According to r2SCAN on r2SCAN+rVV10 geometries, a surface Hf atom (bonded to 6 O, and to Br of the adsorbate; 1.8 Å below the adsorbate-free surface's top heavy atom; one of 3 alike) beside reacted HfBr4 (split into Br3Hf (on Hf and O) and Br (on Hf)) on hydroxylated (1̄11) surface of monoclinic HfO₂ with 2.3 terminal and 2.3 bridging OH groups per nm² (coverage 0.76 per nm²) (remark: other products may be lower) has a Bader charge on Hf in the ground state of 2.62 e, a Bader atomic charge q(Hf) in the core-hole final state, hole charge counted of 2.74 e and a range of initial-state Hf 4f7/2 core-level shifts among like atoms (max − min) of 0.21 eV.